First-principles data

Task: estimate the ωB97X-D3(BJ) result for the oxidative addition Co(CO)2(NO)(g) + CH3CH2I(g) → Co(C2H5)I(CO)2(NO)(g) (remark: spin-contaminated; the path may end in a higher isomer of the product).
Answer: internuclear distance R(C-I) of the ruptured bond in the reaction product 4.57 Å, Mayer bond order between the formerly bonded C and I atoms in the product 0.05, Co-C distance in the product (new bond) 2.01 Å, BO_Mayer(Co–C) of the new bond in the product 0.92, Co-I distance in the product (new bond) 2.56 Å and BO_Mayer(Co–I) of the new bond in the product 0.86

Q: What does r2SCAN meta-GGA give for wurtzite AlN with Yb on 8.33% of the cation sites (stress-free, one quasi-random Al44Yb4N48 cell) (remark: not checked against measurements)?
A: The cell parameter a is 3.163 Å and the c-axis length is 5.019 Å.

Q: What does HSE06 hybrid DFT give for ZrO2, tetragonal, S.G. P42/nmc, 12.5% of cation sites occupied by Ti (zero stress, one Zr28Ti4O64 special quasirandom structure (SQS)) (remark: not checked against measurements; the tetragonal cell is distorted, and is tetragonal only on average)?
A: The shortest pseudocubic lattice parameter is 5.048 Å, the middle pseudocubic lattice parameter is 5.060 Å and the longest cell edge in the pseudocubic setting is 5.248 Å.

Q: What does ωB97M-V//ωB97X-D3(BJ) give for the gas-phase dissociative electron attachment e⁻ + SiF4(NMe3) → SiF3(NMe3)⁻ (as loosely held pieces) + F (remark: not checked against measurements)?
A: The Eth (thermochemical, 0 K) is 4.78 eV.

Q: What does CCSD(T)//PBE0-D3(BJ) give for the gas-phase reaction Rh(hfac)(CO)2 + H2 → RhH(CO)2 + Hhfac (hfac: hexafluoroacetylacetonato) (remark: not checked against measurements; the saddle lies below the separated products; oxidative addition wasn't searched)?
A: The ΔH^‡ at 298 K for one step, referenced to isolated reactants is 113.5 kJ mol⁻¹.

Task: estimate the RPBE//r2SCAN+rVV10 result for the reaction Cl* + H* → HCl(g) (recombinative desorption) at neighbouring atoms of two dimers in one row (Si-Cl and Si-H) on otherwise clean Si(001)-(2×1) with one Sn substituent in the nearest equivalent top site unbonded to the site (2.36 nm² slab cell) (remark: r2SCAN+rVV10 missed its lab check on barriers; a state with two lone dangling bonds may have a lower, spin-polarized form; the saddle may be that of another motion).
Answer: activation energy barrier (Ea) 2.02 eV, reverse barrier from the adsorbed products 0.07 eV and overall reaction barrier, maximum energy rise from any state to a subsequent state, including product desorption 2.02 eV

Q: What does r2SCAN meta-GGA give for an O atom (bonded to 2 In, 1 Ga and 1 Zn; to 1 In, 1 Ga and 1 Zn without the defect; 2.72 Å from the defect) at an O vacancy (charge +2; the missing O was bonded to 1 In and 2 Zn; nearest metals Zn at 2.2 Å, In at 2.4 Å, Zn at 3.0 Å, Ga at 3.1 Å and Ga at 3.2 Å) in amorphous InGaZnO4 of low density (5.24 g/cm³) (remark: not checked against measurements; a learned potential made the glass; without the cell's charged background, about 0.2 eV higher per unit of positive charge; with the core hole its sign may differ)?
A: The initial-state O 1s core-level shift (CLS) from the mean O binding energy in the defect-free film is 0.92 eV and the initial-state O 1s core-level binding energy shift relative to the same atom in the defect-free structure is 0.98 eV.

Task: estimate the GGA-PBEsol result for the (3 -1 1) surface of NiAl [Pm-3m] (unreconstructed, vicinal to Al-ended (100), second lowest-energy edge termination in PBEsol at midway chemical potentials, whose least coordinated atom is Al with 6 neighbours, stoichiometric) (remark: not checked against measurements).
Answer: WF 3.96 eV

Q: What does r2SCAN+rVV10 give for the reaction SiH4(g) → SiH3* + H* (dissociative adsorption; SiH3 goes to the P atom and H to the Ga atom) at the two atoms of one dimer (bare Ga and bare P) on clean GaP(001)-2×4 with mixed dimers (2.36 nm² cell)?
A: The Bader charge of the reacting Ga atom at the transition state is 0.51 e, the Bader charge of the reacting P atom at the transition state is -0.95 e, the Bader charge of the reacting Si atom at the transition state is 2.60 e and the Bader charge of the reacting H atom at the transition state is -0.56 e.

Q: What does RPBE give for the P-doped Σ7 (321)[-111] symmetric tilt grain boundary of bcc Mo (with 1.08 solute atoms per square nanometre) (remark: the same calculation in r2SCAN missed its lab check)?
A: The segregation energy at the most stable site, relative to the most stable site in bulk Mo (negative = bound) is -1.52 eV.

Q: What does B2GP-PLYP-D3(BJ)//ωB97X-D3(BJ) give for the gas-phase ion-pair formation e⁻ + GaHMe → GaH⁺ + CH3⁻ + e⁻ (remark: not checked against measurements)?
A: The Eth (thermochemical, 0 K) is 9.86 eV.

Q: What does rev-vdW-DF2 give for an ordered monolayer of the carboxylic acid C13H26O2 (R-COOH → RCOO* + ½ H2, R = dodecyl) on bare W(110) surface (coverage 3.54 molecules nm⁻², 1 per surface cell) (remark: not checked against measurements; a carboxylate has bent over, and binds through its carbon too; a packing with broken molecules is lower, so the layer may not last)?
A: The energy of reaction per attached molecule starting from the unfunctionalised substrate and the gas (negative if downhill) is -3.24 eV and the grafting energy per unit area from the vapour onto the ungrafted surface (negative = favourable) is -11.4 eV/nm².